Simulation summary

- Ru2AuAl3, (110) film, about 11 Å thick (on the ordered crystal's own axes), with In for the outermost Al: optPBE-vdW work function 4.44 eV